- strontium–tungsten neutral-atom pair in isolation, lowest electronic state found, head-on collision, by centre-of-mass energy: scalar-relativistic PBE0 (remark: not checked against measurements) distance of closest approach (at 300 eV) 0.940 Å, distance of closest approach (at 1000 eV) 0.695 Å, distance of closest approach (at 3000 eV) 0.513 Å
- an isolated pair of neutral Te and Lu atoms, lowest electronic state found, head-on collision, by centre-of-mass energy: scalar-relativistic MP2 (remark: not checked against measurements) distance of closest approach (at 1000 eV) 0.737 Å